DFT results

* monoclinic Na2H6N4C4O5F in Cm, middle pair: HISS (remark: doubtful: it includes the strain energy of another functional's geometry) pair association energy (negative favors association) -0.958 eV
* monoclinic K2CaSnO4 in P2/m, neutral K antisite on the Ca site, 32-atom supercell, referenced to the pure elements: HSE (remark: doubtful: it includes the strain energy of another functional's geometry) formation energy E_f 6.50 eV
* monoclinic Bi2MnNiO6 in P2_1/c: GGA-PBEsol largest local magnetic moment (spin contribution) 2.626 μB
* monoclinic In2Ga3N3As2 in Cm: r²SCAN V/N 16.8 Å^3/atom
* triclinic MgGa in P-1, Cd atom occupying a Ga lattice site, substitution level 1/16: GGA-PBEsol near-Fermi-level density of states (DOS, window half-width ≈ 0.4 eV) 0.331 states/eV per atom
* ReOF2, neutral Re-site vacancy in a sheet, 32-atom supercell: r²SCAN (remark: doubtful: a missing or small moment may come from starting with too little spin, or none) calculated occupied-unoccupied gap 0.000 eV
* trigonal Cd2HgSSe2 in P3m1, (11-20) surface, thickness t = 10.6 Å: TASK ionisation energy 5.83 eV
* rhombohedral TlTaF6 in R-3, Zn atom occupying a Tl lattice site, substitution level 1/4: TASK net spin magnetic moment per cell 1 μB, largest local magnetic moment (spin contribution) 0.476 μB